First-principles data

- MoSSe, sheet: HSE06@PBE (remark: doubtful) CBM depth below vacuum 3.89 eV
- Sr2TiSnO6 (P4/mmm), at 3 GPa: PBEsol theoretical Eg^dir 3.095 eV
- Sn2Si4C5Ge (Pm): MS2 formation energy 0.20 eV/atom
- HfSnO4 (Cmmm), (001)-plane biaxial strain: -2.25%: PET-OMat-S (machine-learned potential) ΔE vs. the undeformed cell 13.22 meV atom⁻¹, mean biaxial stress (tension positive) -7.572 GPa